DFT results

DD-PBE0 on HSE06 geometries predicts that an iron–vacancy defect pair (Fe_Ga–V_N) in wurtzite gallium nitride (space group P63mc) (charge +1, spin 5/2, about Cs symmetry, nucleus: Ga with 4 N at 1.94 to 1.95 Å, 3.19 Å from the atom with the most spin, mean of 2 alike) (remark: the sign means little, as η is near 1) has a ⁶⁹Ga quadrupolar coupling constant C_Q of 4.33 MHz.
PBEsol on HSE06 geometries predicts that a germanium–vacancy defect pair (Ge_Ga–V_Ga) in β-gallium oxide (charge -1, spin 1/2, on the Ga site with 4 O at a mean 1.84 Å and the Ga site with 4 O at a mean 1.84 Å, about Cs symmetry, nucleus: Ga with 6 O at 1.91 to 2.12 Å, 2.01 Å from the atom with the most spin) (remark: this charge is never the stable one) has a ⁶⁹Ga quadrupolar coupling constant C_Q of 13.1 MHz and a Voronoi spin population of the atom of -0.005 electrons.
PBEsol on HSE06 geometries gives Ga on Zn's site next to a vacancy of In in InGaZnO4 (space group P2/m) (Ga and Zn ordered in rows, charge -1, spin 1/2, on the In site with 6 O at a mean 2.19 Å, about Cs symmetry, nucleus: Ga with 5 O at 1.85 to 2.17 Å, 4.63 Å from the atom with the most spin, mean of 2 alike) a ⁶⁹Ga quadrupolar coupling constant C_Q of -15.7 MHz and a Voronoi spin population of the atom of 0.000 electrons.